DFT results

Within transition-state theory on RPBE with r2SCAN+rVV10's prefactor, an isolated W adatom on Cu(111) with 25% Zr in the top layer (remark: not checked against measurements; the adatom is metastable, as it's lower once it enters or rearranges the surface; the added element's arrangement is assumed; the prefactor is assumed, and may be tenfold off) is found to have a per-path rate constant for adatom exchange with a surface atom at 25 °C of 11000 s⁻¹, a per-path rate constant for adatom exchange with a surface atom at 100 °C of 440000 s⁻¹, a per-path rate constant for adatom exchange with a surface atom at 250 °C of 3.1e+07 s⁻¹ and a per-path rate constant for adatom exchange with a surface atom at 400 °C of 3.2e+08 s⁻¹.
a single Nb adatom on the W(100) surface was studied in transition-state theory on PBEsol with r2SCAN+rVV10's prefactor (remark: the same calculation in r2SCAN+rVV10 missed its lab check on barriers; the prefactor is assumed, and may be tenfold off), where its per-path rate constant for adatom exchange with a surface atom at 25 °C equals 4.8e-22 s⁻¹, its per-path rate constant for adatom exchange with a surface atom at 100 °C equals 3.1e-15 s⁻¹, its per-path rate constant for adatom exchange with a surface atom at 250 °C equals 1.8e-07 s⁻¹ and its per-path rate constant for adatom exchange with a surface atom at 400 °C equals 0.0037 s⁻¹.
Within transition-state theory on PBEsol with r2SCAN+rVV10's prefactor, a single Cu adatom on Al(111) with Pb in a quarter of its top layer (remark: not checked against measurements; the adatom is metastable, as it's lower once it enters or rearranges the surface; the added element's arrangement is assumed; the prefactor is assumed, and may be tenfold off) is found to have a per-path rate constant for adatom exchange with a surface atom at 25 °C of 3400 s⁻¹, a per-path rate constant for adatom exchange with a surface atom at 100 °C of 230000 s⁻¹, a per-path rate constant for adatom exchange with a surface atom at 250 °C of 2.7e+07 s⁻¹ and a per-path rate constant for adatom exchange with a surface atom at 400 °C of 3.9e+08 s⁻¹.